DFT results

1. W/a-SiO2 stack: r²SCAN (remark: a learned potential made the glass) effective work function 4.24 eV, work function of the parted electrode 4.34 eV, unrelaxed work of separation 1.81 J/m²
2. Ta3Ru/a-HfO2 stack: r²SCAN (remark: a learned potential made the glass; this method failed a lab check: effective work function on HfO₂) effective work function 3.83 eV
3. Zn3Rh/a-ZrO2 stack: r²SCAN (remark: a learned potential made the glass; this method failed a lab check: effective work function on HfO₂) effective work function 3.94 eV
4. Pb3Ca/a-Al2O3 stack: r²SCAN (remark: a learned potential made the glass; this method failed a lab check: effective work function on HfO₂) effective work function 3.54 eV
5. Pt3In/a-Al2O3 stack: r²SCAN (remark: a learned potential made the glass; this method failed a lab check: effective work function on HfO₂) effective work function 4.88 eV
6. Ir3Ru/a-HfSiO4 stack: r²SCAN (remark: a learned potential made the glass; this method failed a lab check: effective work function on HfO₂) effective work function 4.89 eV
7. Sc3In/a-Al2O3 stack: r²SCAN (remark: a learned potential made the glass; this method failed a lab check: effective work function on HfO₂) effective work function 3.46 eV
8. AuBa/a-SiO2 stack: r²SCAN (remark: a learned potential made the glass) effective work function 2.91 eV, work function of the parted electrode 2.31 eV, unrelaxed work of separation 1.99 J/m²
9. Bi3Nb/a-SiO2 stack: r²SCAN (remark: a learned potential made the glass) effective work function 4.06 eV, work function of the parted electrode 4.11 eV, unrelaxed work of separation 0.038 J/m²
10. V/a-HfO2 stack: r²SCAN (remark: a learned potential made the glass; this method failed a lab check: effective work function on HfO₂) effective work function 3.75 eV
11. IrSb/a-Al2O3 stack: r²SCAN (remark: a learned potential made the glass; this method failed a lab check: effective work function on HfO₂) effective work function 4.62 eV
12. Ba3Ag/a-ZrO2 stack: r²SCAN (remark: a learned potential made the glass; this method failed a lab check: effective work function on HfO₂) effective work function 3.51 eV